{"compound": "Cu3VSeS3", "space_group": "R3m", "method": "r²SCAN", "shear modulus μ [GPa]": 27.0, "Young's modulus (Y) [GPa]": 67.6, "Poisson's coefficient ν": 0.25, "density ρ [g/cc]": 4.33, "inverse volume compressibility [GPa]": 45.2, "universal elastic anisotropy index": 0.38}
{"compound": "CaPd₂Ge₂", "space_group": "I4/mmm, #139", "method": "r²SCAN", "density of states at the Fermi level [per eV per atom]": 0.50}